{"formula": "NiTi6N3", "sg": "P2_1/m, No. 11", "xc": "r2SCAN meta-GGA", "per-atom electron population of the occupied Ni(3d) states": 8.8, "occupied Ni 3d band center relative to the Fermi level [eV]": -2.37, "per-atom electron population of the occupied Ti(3d) states": 2.7, "occupied Ti 3d band center relative to the Fermi level [eV]": -2.28, "per-atom electron population of the occupied N(2p) states": 4.1, "occupied N 2p band center relative to the Fermi level [eV]": -5.35}
{"formula": "WSb2S", "sg": "C2/m, No. 12", "xc": "r2SCAN meta-GGA", "per-atom electron population of the occupied S(3p) states": 4.3, "occupied S 3p band center relative to the Fermi level [eV]": -4.75}